compound	space group	method	net spin moment [μB/atom]
MoNiSi	Pnma	r2SCAN	0.00